Computed values

* low-density amorphous structure of InGaZnO₄ at 4.75 grams per cubic centimetre, O atom (bonded to 1 In and 3 Ga; to 1 In and 2 Ga without the defect; 2.81 Å from the defect) at an O vacancy holding one H (charge -1; as H on metal; the missing O was bonded to 2 In, 1 Ga and 1 Zn; nearest metals Zn at 2.1 Å, Ga at 2.2 Å, In at 2.6 Å, Ga at 3.2 Å and In at 3.2 Å): LAK on r²SCAN geometries (remark: such values missed their lab check; a learned potential made the glass; it may ionize in a larger cell; metals trap two of the electrons, and in HSE06 such forms are almost never as stable as charge +1; includes a lasting rearrangement of the glass) quadrupole coupling C_Q of ¹⁷O 2.52 MHz